Q: What does r2SCAN give for ScCu3Si2 (space group Immm)?
A: The average Bader volume of Sc is 10.3 Å^3, the average Bader volume of Cu is 13.8 Å^3 and the average Bader volume of Si is 16.3 Å^3.

Task: estimate the r2SCAN result for YZr3Zn8 (space group P3m1, #156).
Answer: net magnetization 0.38 μB per atom

Task: estimate the r²SCAN+U shifted to the HSE06 gap result for Fr2NaNiF6 (space group I4/mmm, #139).
Answer: RI at 589 nm (polarization ⊥ c) 1.65 and refractive index along the c axis at 589 nm 1.58

Q: What does r2SCAN give for magnesium perchlorate (space group P2_1/c, #14)?
A: The mean Bader charge on magnesium atoms is 1.80 e, the mean Bader charge on chlorine atoms is 3.46 e and the mean Bader charge on oxygen atoms is -1.09 e.